DFT results

[LDA on r2SCAN+rVV10 geometries] freestanding (001) film of orthorhombic TiO2 (brookite, space group Pbca) with a thickness of 3 cation layers, indexed on a 9.2 × 5.4 × 5.1 Å cell, bare (remark: not checked against measurements; it may have no barrier to the lower form; these methods wrongly put other TiO2 phases below rutile; only metastable): energy relative to bulk rutile (P42/mnm) = 712.2 meV per cation